Computed values

| Formula | Symmetry | Case | Method | Remark | Result | measured |
|---|---|---|---|---|---|---|
| Pt3Al | I4/mcm | Mg substituting for Al, 12.5% Mg | r2SCAN | - | lattice constant a 5.481 Å; lattice constant c 7.880 Å; mean distance from the doped site to its 12 nearest neighbours 2.786 Å; change in volume per atom 0.316 % | - |
| MgMoPt6 | #123 | cadmium incorporated on the magnesium sublattice, sublattice concentration 1/4 | r2SCAN | - | lattice constant a 3.940 Å; lattice constant c 7.892 Å; mean distance from the doped site to its 12 nearest neighbours 2.844 Å; change in volume per atom 0.687 % | - |
| MgHg2ZnTe4 | #160 | - | HSE06 | - | lattice constant a 4.556 Å; lattice constant c 44.53 Å; density 6.230 g/cm³; mean distance to the nearest neighbour 2.761 Å; shortest distance between two atoms 2.661 Å | - |
| AgCu | Cmmm | - | r2SCAN | - | lattice constant a 5.728 Å; lattice constant b 14.27 Å; lattice constant c 2.827 Å; density 9.856 g/cm³; mean distance to the nearest neighbour 2.586 Å; shortest distance between two atoms 2.424 Å | AgCu (amorphous): density = 9.75 g/cm³ (metallic glass) |
| W2Se3Te | #1 | arsenic incorporated on the selenium sublattice (site 6 of 6), sublattice concentration 1/12 | r²SCAN+D3(BJ) | - | lattice constant a 3.362 Å; lattice constant b 5.811 Å; lattice constant c 13.74 Å; mean distance from the doped site to its 3 nearest neighbours 2.540 Å; change in volume per atom -0.413 % | - |
| BaIr2Sn2 | #67 | - | r2SCAN | - | lattice constant a 6.492 Å; lattice constant b 6.503 Å; lattice constant c 11.02 Å | - |
| Bi8Te3 | #12 | indium incorporated on the bismuth sublattice (site 4 of 4), sublattice concentration 1/24 | r²SCAN+rVV10 | - | lattice constant a 7.741 Å; lattice constant b 4.451 Å; lattice constant c 22.35 Å; mean distance from the doped site to its 3 nearest neighbours 2.953 Å; change in volume per atom -0.415 % | - |
| Cu2FeAlO4 | P-3m1 | - | r2SCAN | - | lattice constant a 2.923 Å; lattice constant c 11.43 Å; density 5.379 g/cm³; mean distance to the nearest neighbour 1.868 Å; shortest distance between two atoms 1.821 Å | - |
| perovskite CaTiO3 | #62 | copper incorporated on the calcium sublattice, sublattice concentration 1/8 | r2SCAN | - | lattice constant a 5.483 Å; lattice constant b 7.588 Å; lattice constant c 5.341 Å; mean distance from the doped site to its 8 nearest neighbours 2.507 Å; change in volume per atom -0.274 % | - |
| Ta4FeP | #124 | zinc incorporated on the iron sublattice, sublattice concentration 1/4 | r2SCAN | - | lattice constant a 6.105 Å; lattice constant c 5.034 Å; mean distance from the doped site to its 10 nearest neighbours 2.596 Å; change in volume per atom 0.285 % | - |
| Ba3Cr2S6 | #167 | arsenic incorporated on the sulfur sublattice, sublattice concentration 1/24 | r2SCAN | not the ground state | lattice constant a 11.92 Å; lattice constant c 12.93 Å; mean distance from the doped site to its 2 nearest neighbours 2.468 Å; change in volume per atom 0.505 % | - |
| Co3Si | #194 | tungsten incorporated on the silicon sublattice, sublattice concentration 1/6 | r2SCAN | - | lattice constant a 4.925 Å; lattice constant c 3.938 Å; mean distance from the doped site to its 12 nearest neighbours 2.479 Å; change in volume per atom 2.113 % | - |
| Mg2Cd2HgTe5 | #5 | - | r2SCAN | - | lattice constant a 14.55 Å; lattice constant b 6.523 Å; lattice constant c 10.30 Å | - |
| Mg3Pb12TeS11Se3 | #8 | - | HSE06 | - | lattice constant a 7.235 Å; lattice constant b 12.52 Å; lattice constant c 17.44 Å | - |
| AlB3P2As2 | P3m1 | Se substituting for P (site 1 of 2), 1 in 8 | r2SCAN | - | lattice constant a 3.438 Å; lattice constant c 11.63 Å; mean distance from the doped site to its 4 nearest neighbours 2.209 Å; change in volume per atom 1.781 % | - |
| Cd5SSeTe3 | #160 | - | r2SCAN | - | lattice constant a 4.483 Å; lattice constant c 54.96 Å; density 5.500 g/cm³; mean distance to the nearest neighbour 2.696 Å; shortest distance between two atoms 2.546 Å | - |